DFT results

At the DFT (r2SCAN) level, CaCu5-type SrCu5 shows an average Bader charge of Sr of 1.34 e and an average Bader charge of Cu of -0.27 e.

At the DFT (r2SCAN) level, Zn [C2/m] shows an average Bader charge of Zn of 0.00 e.

According to DFT (r2SCAN), K3Cu2Cl9 [P-3m1] has a heat of formation of -1.28 eV per atom.

At the r2SCAN shifted to the HSE06 gap level, BiCu2O2(AsO4) [Pnma] shows a refractive index n along [100] at λ = 589 nm of 2.08, a n_b(589 nm) of 2.22 and a RI at 589 nm (along c) of 2.12.

At the DFT (r2SCAN) level, La3Pd6Zn2 [Im-3m] shows a calculated band gap E_g of 0.00 eV.

According to DFT (r2SCAN), Ca2Ni2Zn3 [C2/m] has an absolute value of eQV_zz/h at the nickel nucleus of 16.0 MHz and a frequency of the uppermost Ni NQR line of 8.58 MHz.

According to r2SCAN+rVV10, BaAl2S4 [I422] has an elastic constant C11 of 62.9 GPa, an elastic constant C12 of 20.3 GPa, an elastic constant C13 of 20.4 GPa, an elastic constant C33 of 114 GPa, an elastic constant C44 of 23.6 GPa and an elastic constant C66 of 15.0 GPa.

According to DFT (r2SCAN), ZrRhGa2 [Cmcm] has a Zr-4d N(E_F) per eV per Zr atom of 0.80, a Rh-4d N(E_F) per eV per Rh atom of 0.42, a Ga-4s N(E_F) per eV per Ga atom of 0.016 and a Ga-4p N(E_F) per eV per Ga atom of 0.20.

At the r2SCAN+rVV10 level, Cs2PBr5 [I4mm] shows an electron density-of-states effective mass of 1.9 m0, a conduction-band effective DOS at room temperature of 6.4e+19 per cm³, an energy difference between the first and second conduction bands of 0.74 eV, a hole mass of 1.9 m0, a DOS effective mass m*_DOS (holes) of 4.7 m0 and a valence band effective density of states N_v at room temperature of 2.6e+20 per cm³.

According to DFT (r2SCAN), LaAgZnAl2 [I-4m2] has an electronic density of states at the Fermi level N(E_F) of 0.37 per eV per atom.

At the DFT (r2SCAN) level, Pd6Ge2Sb [P-62m] shows a V_zz(Ge) of 11.0 ×10²¹ V/m², an electric field gradient asymmetry η at the germanium nucleus of 0.00, an absolute value of eQV_zz/h at the germanium nucleus of 52.1 MHz, a frequency of the uppermost Ge NQR line of 8.68 MHz, a V_zz(Sb) of 11.6 ×10²¹ V/m² and an electric field gradient asymmetry η at the antimony nucleus of 0.00.

According to DFT (r2SCAN), Ti7Al [Fm-3m] has a Ti 3d orbital occupancy per atom of 2.9, an E_F-referenced center of mass of the occupied Ti 3d partial DOS of -1.19 eV, an Al 3p orbital occupancy per atom of 2.8 and an E_F-referenced center of mass of the occupied Al 3p partial DOS of -2.38 eV.

At the DFT (r2SCAN) level, Pb3Ga3SbSi2O14 [P321] shows a V_zz(Pb) of 12.7 ×10²¹ V/m², an electric field gradient asymmetry η at the lead nucleus of 0.31, a V_zz(Ga) of -4.89 ×10²¹ V/m², an electric field gradient asymmetry η at the gallium nucleus of 0.14, an absolute value of eQV_zz/h at the gallium nucleus of 20.2 MHz and a frequency of the uppermost Ga NQR line of 10.1 MHz.

According to r2SCAN+rVV10, Cs7O2Br3 [I4/mmm] has an average QTAIM atomic volume of Cs of 38.3 Å^3, an average QTAIM atomic volume of O of 18.5 Å^3 and an average QTAIM atomic volume of Br of 48.4 Å^3.

According to DFT (r2SCAN), Y3NiAl3Si2 [P-62m] has a λ_dip (reflectance) of 580 nm and a R at the reflectance dip of 48 %.

At the DFT (r2SCAN) level, Cu3Ga7 [Im-3m] shows a R at λ = 450 nm of 78 %, a R at λ = 550 nm of 76 %, a R at λ = 633 nm of 77 % and a R at λ = 650 nm of 78 %.

According to DFT (r2SCAN), KZnInF6 [P-31c] has an E(VB) − E(VB−1) of 0.00 eV.

At the DFT (r2SCAN) level, Li2RhAl [F-43m] shows a heat of formation of -0.48 eV per atom.

At the DFT (r2SCAN) level, TiP4O12 [Pbcn] shows a calculated smallest direct gap of 3.33 eV.

According to r2SCAN+rVV10, CsCaHgBr5 [C2/c] has a Cs 5p orbital occupancy per atom of 6.0, a DOS-weighted average of E − E_VBM over occupied Cs 5p states of -6.31 eV, a Hg 5d orbital occupancy per atom of 10, a DOS-weighted average of E − E_VBM over occupied Hg 5d states of -5.35 eV, a Br 4p orbital occupancy per atom of 5.7 and a DOS-weighted average of E − E_VBM over occupied Br 4p states of -1.04 eV.

At the r2SCAN+U level, BiNiCrO5 [P-1] shows a valence band effective density of states N_v at room temperature of 1.7e+20 per cm³, a separation of the two highest valence bands in the VBM spin channel of 0.04 eV and an energy separation between the spin-up and spin-down valence-band maxima of 1.15 eV.

At the r2SCAN+rVV10 level, Y4PTeSe2 [P2/m] shows an elastic constant C11 of 137 GPa, an elastic constant C12 of 42.2 GPa, an elastic constant C13 of 55.5 GPa, an elastic constant C22 of 143 GPa, an elastic constant C23 of 57.5 GPa and an elastic constant C33 of 125 GPa.

At the DFT (r2SCAN) level, C15 GdAl2 shows an average Bader charge of Gd of 1.15 e and an average Bader charge of Al of -0.58 e.

According to DFT (r2SCAN), Pt5B2 [C2/c] has a heat of formation of -0.19 eV per atom.